| Compound | Case | Theory | Remark | Product C-Y separation across the intended bond [Å] |
|---|---|---|---|---|
| fluorinated bixbyite Y2O3(111), with 3.1 F per nm² | ligand transfer F* + AlCl(CH3)2 → CH3* + AlFCl(CH3), which hands CH3 to a top Y atom (originally bonded to 3 O and 3 F), 1.94 nm² cell | r²SCAN+rVV10 | the ligand ends on another atom | 5.85 |